Relaxed structures from a DFT study of the Ga vacancy at the As core of the perfect 60° dislocation in GaAs (F-43m)

They can include metastable forms and reference structures, such as a clean host or a free molecule. Learned potentials proposed many of the starting structures, and made any amorphous part.

The defect in the dipole's cell (As288Ga287, charge -1), relaxed in r2SCAN:
575
Lattice="18.9511 -19.7375 -0.8986 22.6495 19.7375 0.508 0 0 16.0337" pbc="T T T"
As 24.813 -0.426 -0.206
As 23.007 -3.701 0.032
Ga 18.328 -2.873 0.021
Ga 25.314 -2.863 0.032
As 16.092 -3.746 0.106
As 20.684 -16.873 0.188
Ga 23.084 -16.062 0.154
As 23.213 -13.58 0.226
Ga 25.574 -12.775 0.248
As 25.613 -10.274 0.241
Ga 20.935 -9.454 0.225
As 20.873 -6.99 0.172
As 27.957 -6.909 0.223
Ga 16.262 -6.189 0.227
Ga 23.178 -6.166 0.155
As 30.335 -3.426 0.2
Ga 16.142 -16.046 0.254
As 16.291 -13.591 0.312
Ga 18.596 -12.746 0.257
As 18.631 -10.287 0.263
Ga 27.954 -9.43 0.288
Ga 30.299 -5.983 0.284
Ga 14.073 -9.484 0.368
As 14.009 -7.061 0.367
Ga 11.623 -3.021 0.403
As 11.108 -0.671 0.41
As 11.785 -10.284 0.481
Ga 32.879 -2.736 0.495
Ga 9.46 -6.33 0.58
As 40.458 -0.444 0.641
As 7.16 -7.048 0.699
As 9.43 -3.947 0.661
As 33.51 -0.318 0.731
Ga 35.925 0.439 0.684
Ga 5.19 -2.853 0.824
As 36.476 2.86 0.824
Ga 34.449 7.046 0.941
As 5.759 -0.453 1.021
Ga 8.228 0.293 0.955
Ga 1.251 0.425 0.997
Ga 32.145 3.967 0.998
As 32.137 6.356 1.046
As 8.846 2.748 1.144
As 29.908 3.106 1.137
Ga 29.816 10.286 1.146
Ga 27.564 7.076 1.233
As 27.525 9.494 1.245
Ga 11.335 3.449 1.288
As 11.32 6.012 1.271
Ga 13.645 6.931 1.343
As 13.659 9.455 1.288
Ga 22.976 10.283 1.345
Ga 25.338 13.592 1.319
Ga 25.442 3.746 1.418
As 18.404 6.157 1.421
As 25.314 6.189 1.353
Ga 20.709 6.986 1.41
As 20.671 9.446 1.377
Ga 16.002 10.277 1.356
As 23.033 12.737 1.369
As 16.066 12.765 1.357
Ga 18.428 13.559 1.392
As 18.63 16.021 1.449
As 25.517 16.037 1.393
Ga 21.01 16.862 1.444
As 16.246 2.84 1.494
As 23.206 2.864 1.518
Ga 18.544 3.691 1.514
As 14.442 -0.53 1.643
Ga 16.667 0.393 1.727
As 21.349 -0.435 1.79
As 28.269 -0.352 1.789
Ga 23.608 0.425 1.758
As 19.513 -3.713 2.046
Ga 21.787 -2.876 2.008
As 26.598 -3.649 2.08
Ga 14.921 -2.921 2.095
Ga 28.945 -2.765 2.133
Ga 30.271 0.903 2.071
As 17.224 -16.891 2.243
Ga 19.568 -16.035 2.198
Ga 22.06 -12.748 2.228
As 22.1 -10.275 2.229
Ga 24.428 -9.452 2.231
As 17.419 -7.011 2.23
As 24.386 -6.973 2.174
Ga 19.697 -6.17 2.169
Ga 26.713 -6.13 2.201
As 19.726 -13.572 2.252
Ga 15.196 -12.743 2.328
As 29.119 -10.314 2.312
Ga 17.49 -9.461 2.272
As 31.476 -6.881 2.318
As 15.21 -10.31 2.351
Ga 12.868 -6.282 2.392
As 12.746 -3.874 2.368
Ga 10.638 -9.52 2.508
Ga 33.855 -6.12 2.457
As 34.019 -3.635 2.504
As 10.604 -7.12 2.55
Ga 36.461 -2.863 2.561
Ga 6.077 -6.202 2.728
Ga 8.471 -3.082 2.738
As 36.988 -0.435 2.674
Ga 39.38 0.413 2.654
As 6.166 -3.773 2.817
Ga 32.578 0.728 2.776
Ga 35.476 3.78 2.845
As 35.551 6.201 2.917
As 2.287 -0.422 3.018
Ga 4.676 0.424 3.006
As 33.181 3.082 2.969
As 9.093 -0.72 3.07
As 5.228 2.856 3.091
Ga 7.675 3.615 3.125
Ga 31.001 7.11 3.074
As 30.967 9.51 3.125
Ga 28.763 3.899 3.16
As 7.767 6.113 3.173
As 28.721 6.306 3.218
As 12.657 2.703 3.348
Ga 10.142 6.888 3.25
As 24.114 9.455 3.342
Ga 12.486 10.322 3.272
Ga 26.396 10.306 3.266
As 26.428 12.74 3.309
As 26.597 2.914 3.427
As 14.873 6.122 3.373
As 21.88 6.16 3.419
Ga 17.199 6.965 3.411
Ga 24.159 7.007 3.361
As 17.177 9.444 3.369
Ga 19.506 10.263 3.381
As 19.572 12.728 3.394
Ga 21.903 13.563 3.381
As 22.101 16.019 3.443
Ga 24.439 16.886 3.407
Ga 13.129 0.241 3.53
As 19.757 2.859 3.544
Ga 14.974 3.634 3.454
Ga 22.031 3.704 3.507
Ga 27.037 0.5 3.74
As 17.871 -0.444 3.784
As 24.816 -0.429 3.802
Ga 20.137 0.413 3.758
As 23.008 -3.705 4.041
Ga 18.329 -2.878 4.03
Ga 25.314 -2.866 4.041
As 16.091 -3.748 4.115
As 20.663 -16.865 4.205
Ga 23.045 -16.031 4.195
As 23.2 -13.561 4.241
As 25.608 -10.269 4.25
Ga 20.935 -9.461 4.234
As 20.872 -6.995 4.181
As 27.956 -6.915 4.229
Ga 16.266 -6.194 4.237
Ga 23.178 -6.17 4.163
As 30.335 -3.429 4.206
Ga 16.145 -16.045 4.262
As 16.289 -13.59 4.322
Ga 25.562 -12.763 4.266
Ga 18.596 -12.749 4.266
As 18.629 -10.29 4.272
Ga 27.954 -9.437 4.294
Ga 30.298 -5.987 4.29
Ga 14.082 -9.514 4.371
As 14.024 -7.096 4.363
Ga 11.644 -3.058 4.389
As 11.795 -10.317 4.476
Ga 32.88 -2.737 4.501
As 11.132 -0.692 4.466
Ga 9.469 -6.395 4.59
As 7.156 -7.066 4.706
As 9.465 -4.013 4.694
As 40.44 -0.442 4.657
As 33.513 -0.318 4.736
Ga 35.929 0.443 4.688
Ga 5.162 -2.868 4.84
As 36.477 2.866 4.832
Ga 34.455 7.019 4.942
As 5.689 -0.448 5.048
Ga 8.104 0.319 5.01
Ga 1.217 0.436 5.029
Ga 32.144 3.96 5.005
As 29.907 3.099 5.144
As 32.137 6.346 5.052
As 8.81 2.731 5.164
Ga 27.562 7.067 5.241
Ga 29.814 10.266 5.153
Ga 11.328 3.429 5.301
As 11.311 5.991 5.288
As 13.654 9.442 5.298
As 27.521 9.485 5.253
Ga 25.33 13.583 5.329
Ga 25.442 3.741 5.425
As 18.397 6.148 5.43
As 25.312 6.184 5.361
Ga 13.644 6.916 5.354
Ga 20.704 6.979 5.419
As 20.665 9.44 5.385
Ga 15.998 10.269 5.365
Ga 22.97 10.278 5.353
As 23.025 12.733 5.377
As 16.063 12.759 5.366
Ga 18.425 13.555 5.402
As 25.495 16.034 5.402
As 16.236 2.83 5.505
As 23.206 2.859 5.525
Ga 18.542 3.681 5.524
As 18.625 16.019 5.46
Ga 21.005 16.86 5.46
As 14.368 -0.538 5.715
Ga 16.628 0.38 5.747
As 21.353 -0.44 5.793
As 28.27 -0.355 5.796
Ga 23.61 0.422 5.764
Ga 21.787 -2.881 6.017
As 19.511 -3.717 6.056
As 26.599 -3.652 6.086
Ga 14.939 -2.928 6.114
Ga 28.946 -2.768 6.14
Ga 30.273 0.897 6.078
Ga 19.563 -16.031 6.225
As 22.099 -10.274 6.243
Ga 24.427 -9.451 6.246
As 17.418 -7.015 6.242
As 24.387 -6.973 6.183
Ga 19.697 -6.174 6.179
Ga 26.713 -6.132 6.208
As 17.22 -16.889 6.256
As 19.723 -13.57 6.266
Ga 15.194 -12.743 6.343
Ga 22.057 -12.746 6.255
As 29.118 -10.316 6.32
Ga 17.489 -9.465 6.283
As 31.474 -6.883 6.325
As 12.784 -3.937 6.332
As 15.206 -10.309 6.372
Ga 12.884 -6.343 6.385
Ga 10.65 -9.583 6.505
As 10.627 -7.197 6.538
Ga 33.853 -6.121 6.465
As 34.015 -3.636 6.512
Ga 36.455 -2.863 6.57
Ga 6.063 -6.239 6.735
Ga 8.412 -3.171 6.725
As 36.979 -0.434 6.683
Ga 39.366 0.416 6.671
As 6.114 -3.81 6.827
Ga 32.581 0.727 6.784
Ga 35.475 3.783 6.858
As 35.548 6.205 6.936
As 2.273 -0.417 7.037
As 33.181 3.082 6.978
As 8.848 -0.771 7.097
Ga 4.65 0.445 7.058
As 5.208 2.87 7.111
Ga 30.998 7.095 7.081
As 30.964 9.492 7.132
Ga 7.648 3.629 7.159
Ga 28.762 3.891 7.167
As 7.759 6.121 7.182
As 28.718 6.296 7.226
Ga 10.137 6.887 7.268
As 24.107 9.448 7.349
Ga 12.485 10.321 7.28
Ga 26.388 10.293 7.273
As 26.413 12.725 7.318
As 12.636 2.72 7.399
As 26.595 2.91 7.435
As 14.868 6.116 7.388
As 21.878 6.156 7.427
Ga 17.199 6.96 7.422
Ga 24.157 7.002 7.369
As 17.175 9.44 7.379
Ga 19.506 10.261 7.391
As 19.571 12.726 7.403
Ga 21.903 13.562 7.394
Ga 24.442 16.886 7.431
Ga 14.986 3.629 7.476
Ga 22.034 3.701 7.513
As 22.102 16.019 7.456
As 19.759 2.856 7.551
Ga 13.184 0.315 7.691
Ga 27.038 0.496 7.748
As 17.879 -0.446 7.781
As 24.817 -0.432 7.808
Ga 20.144 0.411 7.757
As 23.009 -3.707 8.049
Ga 18.33 -2.88 8.044
Ga 25.316 -2.868 8.048
As 16.092 -3.754 8.132
As 20.671 -16.866 8.223
Ga 20.935 -9.458 8.246
As 20.873 -6.995 8.191
As 27.957 -6.91 8.235
Ga 16.263 -6.2 8.248
Ga 23.179 -6.171 8.172
As 30.335 -3.427 8.214
As 11.013 -0.906 8.235
Ga 16.142 -16.045 8.275
Ga 23.065 -16.047 8.257
As 16.289 -13.59 8.334
As 23.206 -13.57 8.261
Ga 25.567 -12.768 8.296
Ga 18.595 -12.749 8.28
As 18.629 -10.29 8.283
As 25.611 -10.27 8.259
Ga 27.953 -9.43 8.303
Ga 30.299 -5.984 8.298
Ga 11.637 -3.273 8.347
Ga 14.074 -9.5 8.393
As 14.012 -7.078 8.399
As 11.787 -10.301 8.512
Ga 32.879 -2.735 8.51
Ga 9.471 -6.53 8.567
As 9.452 -4.17 8.616
As 7.14 -7.1 8.712
As 40.435 -0.442 8.667
As 33.51 -0.317 8.747
Ga 35.925 0.443 8.701
As 36.474 2.864 8.843
Ga 5.183 -2.865 8.874
Ga 32.144 3.962 9.016
Ga 34.452 7.032 8.966
As 5.646 -0.424 9.096
Ga 1.212 0.437 9.059
Ga 8.001 0.419 9.101
As 32.136 6.35 9.065
As 8.787 2.786 9.198
As 29.907 3.103 9.155
Ga 27.557 7.055 9.249
Ga 29.801 10.239 9.161
As 11.306 6.013 9.308
As 13.655 9.449 9.307
As 27.51 9.47 9.26
Ga 25.336 13.59 9.343
Ga 11.339 3.461 9.372
Ga 25.44 3.737 9.434
As 18.405 6.155 9.439
As 25.308 6.178 9.369
Ga 13.645 6.925 9.372
Ga 20.711 6.984 9.427
As 20.671 9.444 9.394
Ga 16 10.273 9.374
Ga 22.976 10.281 9.364
As 23.031 12.736 9.388
As 16.063 12.762 9.373
Ga 18.425 13.557 9.411
As 25.508 16.04 9.422
As 16.251 2.842 9.522
As 23.205 2.858 9.533
Ga 18.554 3.689 9.532
As 18.622 16.02 9.467
Ga 21 16.861 9.471
As 14.407 -0.523 9.74
Ga 16.66 0.395 9.74
As 21.356 -0.44 9.797
As 28.27 -0.354 9.806
Ga 23.612 0.421 9.769
Ga 21.789 -2.881 10.025
As 19.513 -3.717 10.066
As 26.6 -3.65 10.096
Ga 14.909 -2.942 10.113
Ga 28.947 -2.766 10.149
Ga 30.272 0.901 10.089
Ga 19.563 -16.034 10.238
As 24.388 -6.972 10.192
Ga 19.698 -6.174 10.188
Ga 26.714 -6.13 10.217
As 17.219 -16.89 10.266
As 19.726 -13.571 10.276
Ga 22.06 -12.744 10.266
As 22.101 -10.273 10.252
As 29.121 -10.294 10.326
Ga 17.489 -9.464 10.293
Ga 24.429 -9.451 10.254
As 17.418 -7.015 10.252
As 31.477 -6.872 10.333
Ga 15.193 -12.741 10.353
As 15.206 -10.307 10.383
Ga 12.861 -6.286 10.417
As 12.727 -3.869 10.412
As 9.686 -0.888 10.364
Ga 10.641 -9.533 10.546
Ga 33.856 -6.115 10.473
As 34.017 -3.631 10.521
As 10.603 -7.134 10.598
Ga 8.587 -3.155 10.634
Ga 36.457 -2.861 10.58
Ga 6.102 -6.172 10.736
As 36.98 -0.433 10.694
Ga 39.369 0.415 10.685
As 6.228 -3.739 10.832
Ga 32.578 0.728 10.795
Ga 35.474 3.782 10.869
As 35.549 6.204 10.949
As 2.277 -0.421 11.049
As 33.18 3.082 10.989
As 5.259 2.836 11.143
Ga 31 7.107 11.095
As 30.965 9.507 11.147
Ga 4.68 0.391 11.191
Ga 28.763 3.898 11.179
As 7.774 6.117 11.201
As 28.72 6.304 11.237
Ga 7.74 3.606 11.313
Ga 10.136 6.917 11.293
Ga 12.489 10.335 11.289
Ga 26.405 10.315 11.281
As 26.45 12.751 11.322
As 12.666 2.754 11.427
As 26.597 2.914 11.445
As 14.884 6.142 11.398
As 21.884 6.164 11.436
Ga 17.208 6.977 11.429
Ga 24.164 7.012 11.378
As 17.183 9.453 11.387
As 24.121 9.461 11.359
Ga 19.511 10.268 11.399
As 19.575 12.732 11.411
Ga 21.905 13.565 11.402
Ga 24.434 16.891 11.445
Ga 14.982 3.656 11.48
Ga 22.037 3.708 11.523
As 22.098 16.02 11.462
As 19.764 2.864 11.562
Ga 13.148 0.296 11.664
As 17.89 -0.438 11.784
As 24.817 -0.429 11.817
Ga 20.152 0.417 11.759
Ga 27.038 0.5 11.757
Ga 18.323 -2.876 12.045
As 16.083 -3.748 12.134
As 23.01 -3.704 12.058
Ga 25.316 -2.866 12.057
As 20.675 -16.871 12.229
Ga 23.074 -16.049 12.236
As 20.874 -6.992 12.2
As 27.957 -6.906 12.246
Ga 23.18 -6.169 12.181
As 30.335 -3.425 12.224
Ga 16.141 -16.045 12.284
As 16.289 -13.589 12.343
As 23.212 -13.569 12.266
Ga 25.576 -12.761 12.295
Ga 18.595 -12.748 12.287
As 18.631 -10.288 12.291
As 25.612 -10.265 12.27
Ga 20.936 -9.456 12.253
Ga 27.955 -9.425 12.314
Ga 16.261 -6.193 12.254
Ga 30.299 -5.981 12.308
Ga 14.073 -9.489 12.399
As 14.009 -7.067 12.404
Ga 11.622 -2.995 12.438
As 11.025 -0.622 12.355
As 11.789 -10.297 12.524
Ga 32.879 -2.735 12.52
Ga 9.456 -6.304 12.612
As 7.162 -7.036 12.725
As 9.432 -3.909 12.737
As 40.441 -0.441 12.68
Ga 35.924 0.442 12.711
As 33.51 -0.317 12.757
Ga 5.155 -2.798 12.858
As 36.474 2.864 12.853
As 5.964 -0.528 12.996
Ga 32.144 3.964 13.025
Ga 34.451 7.036 12.975
Ga 1.224 0.427 13.068
As 32.137 6.352 13.075
As 8.952 2.566 13.186
As 29.907 3.105 13.165
Ga 29.819 10.294 13.17
Ga 11.253 3.537 13.335
As 11.348 6.071 13.306
Ga 27.566 7.08 13.258
As 13.67 9.479 13.314
As 27.529 9.5 13.271
Ga 25.339 13.582 13.344
Ga 25.444 3.748 13.443
As 18.407 6.163 13.448
As 25.317 6.192 13.378
Ga 13.662 6.965 13.376
Ga 20.711 6.988 13.436
As 20.672 9.447 13.402
Ga 16.01 10.291 13.383
Ga 22.976 10.282 13.371
As 23.033 12.733 13.393
As 16.071 12.775 13.383
Ga 18.431 13.564 13.42
As 25.518 16.017 13.409
As 16.253 2.855 13.526
As 23.209 2.865 13.543
Ga 18.552 3.698 13.541
As 18.628 16.025 13.477
Ga 21.006 16.864 13.481
As 14.461 -0.506 13.699
Ga 16.684 0.412 13.749
As 21.355 -0.434 13.806
As 28.268 -0.352 13.816
Ga 23.612 0.426 13.778
Ga 21.786 -2.876 14.031
As 19.509 -3.712 14.07
As 26.6 -3.648 14.106
Ga 14.921 -2.914 14.124
Ga 30.27 0.903 14.1
Ga 19.564 -16.033 14.234
As 24.388 -6.97 14.202
Ga 19.696 -6.169 14.194
Ga 26.714 -6.129 14.227
Ga 28.946 -2.764 14.159
As 17.221 -16.891 14.272
As 19.727 -13.57 14.282
Ga 22.062 -12.743 14.264
As 22.102 -10.272 14.259
As 29.123 -10.294 14.339
Ga 17.489 -9.461 14.299
Ga 24.43 -9.449 14.262
As 17.417 -7.011 14.257
As 31.477 -6.871 14.344
Ga 15.193 -12.737 14.359
As 15.206 -10.302 14.387
Ga 12.863 -6.256 14.416
As 12.74 -3.843 14.409
Ga 10.635 -9.499 14.537
Ga 33.856 -6.114 14.483
As 34.017 -3.631 14.531
As 10.6 -7.096 14.582
Ga 36.457 -2.862 14.588
As 36.98 -0.435 14.703
Ga 39.368 0.414 14.69
Ga 6.094 -6.162 14.757
As 6.19 -3.738 14.824
Ga 8.457 -2.848 14.781
Ga 32.578 0.728 14.804
As 9.187 -0.489 14.907
Ga 4.806 0.357 14.945
Ga 35.474 3.783 14.877
As 2.351 -0.43 15.032
As 33.18 3.082 14.997
As 35.549 6.205 14.956
As 5.293 2.82 15.099
Ga 7.778 3.592 15.072
Ga 31.001 7.119 15.1
Ga 28.763 3.905 15.186
As 7.784 6.105 15.195
As 28.722 6.312 15.244
As 30.967 9.521 15.152
Ga 10.143 6.916 15.279
Ga 12.49 10.336 15.298
Ga 26.404 10.32 15.292
As 26.445 12.753 15.334
As 12.654 2.736 15.358
As 14.882 6.136 15.4
As 21.885 6.166 15.445
Ga 17.204 6.975 15.439
Ga 24.164 7.014 15.387
As 17.183 9.453 15.394
As 24.121 9.462 15.367
Ga 19.512 10.269 15.407
As 19.579 12.733 15.419
Ga 21.911 13.567 15.407
Ga 24.463 16.892 15.429
As 26.597 2.918 15.453
Ga 14.963 3.644 15.483
Ga 22.036 3.711 15.532
As 22.117 16.021 15.467
Ga 13.118 0.266 15.574
As 19.763 2.865 15.57
As 17.896 -0.436 15.799
Ga 20.154 0.419 15.775
Ga 27.035 0.503 15.767
